Compound; Theory; Remark; Result
amorphous Y0.6Ta0.4O1.9 in contact with GaN; r²SCAN; a learned potential made the glass; "insulator density 6.289 g/cm³; insulator's optical permittivity 3.871"
NbIr3(111) (Pm-3m) on top of TiO2(101) (P4_2/mnm); r2SCAN+rVV10; -; "shortest distance across 1.95 Å; interface dipole 0.32 eV"
Pt(100) (Fm-3m) on top of BaWO4(001) (I4_1/a); r2SCAN+rVV10; -; "shortest distance across 2.16 Å; interface dipole 1.64 eV"
amorphous Be0.5Si0.5O1.29N0.14 in contact with Si; r²SCAN; "a learned potential made the glass; this method failed its lab check"; "insulator density 2.327 g/cm³; insulator's optical permittivity 2.439"